Computed values

1. ScFeBa<sub>2</sub>O<sub>5</sub> (Cmc2<sub>1</sub>): r2SCAN+U shear elastic modulus 36.9 GPa, Young's modulus (Y) 96.8 GPa, Poisson ratio 0.31, crystallographic density D<sub>x</sub> 5.38 g/cc, modulus of hydrostatic compression 85.2 GPa, universal anisotropy index A^U 1.6
2. Ti3Zn3C (Fd-3m): r2SCAN EFG V<sub>zz</sub> (Ti) -7.43 ×10²¹ V/m², Ti quadrupolar asymmetry parameter η<sub>Q</sub> 0.13, Ti quadrupolar coupling constant C<sub>Q</sub> (absolute value) 44.4 MHz, highest nuclear quadrupole resonance frequency of titanium 9.49 MHz, EFG V<sub>zz</sub> (C) -0.27 ×10²¹ V/m², C quadrupolar asymmetry parameter η<sub>Q</sub> 0.00
3. CoZnRb<sub>2</sub>Cs<sub>4</sub>O<sub>5</sub> (Cm): r2SCAN+U shifted to the HSE06 gap calculated E<sub>onset</sub> − E<sub>g</sub> 0.33 eV, photon energy at which the direct absorption coefficient reaches 10 μm⁻¹ 3.96 eV, 589 nm absorption coefficient due to k-conserving transitions 0.00 per μm, η<sub>max</sub> of an ideal 0.5 μm thick solar cell (direct transitions only) 4.4 %
4. CsN<sub>2</sub>O<sub>6</sub> (C2/c): r2SCAN spontaneous magnetization 0.076 T, DOS spin polarization at E<sub>F</sub> -100 %
5. AuBa<sub>5</sub> (P4/mmm): r2SCAN cell volume per atom 53.3 Å³ per atom
6. TaP (P-6m2): r2SCAN Ta-5d N(E<sub>F</sub>) per eV per Ta atom 0.26, P-3p N(E<sub>F</sub>) per eV per P atom 0.014
7. C<sub>24</sub>H<sub>31</sub>KN<sub>4</sub>O<sub>16</sub> (P-1): r2SCAN+rVV10 calculated band gap 2.40 eV
8. ZrMn<sub>2</sub>Ge<sub>4</sub>O<sub>12</sub> (P4/nbm): r2SCAN+U CBM effective mass 0.41 m0
9. Bi<sub>2</sub>BaTe<sub>4</sub> (Cmcm): HSE06 calculated band gap 0.95 eV
10. HgCu<sub>2</sub>I<sub>3</sub>Br (Cm): r2SCAN+rVV10 CBM effective mass 0.26 m0
11. yttrium(III) selenide (Y<sub>2</sub>Se<sub>3</sub>) (C2/m): r2SCAN+rVV10 conduction-band effective mass along the [101] axis 0.32 m0, conduction-band effective mass along b 0.35 m0, conduction-band effective mass along the [10−1] axis 0.75 m0
12. orthorhombic SmNiGa₂ intermetallic (Cmmm): r2SCAN volume-normalised absorption cross-section of a small spherical particle in water over 400–700 nm 22 μm²/μm³, volume-normalised absorption cross-section of a small spherical particle in water over 700–1350 nm 6.7 μm²/μm³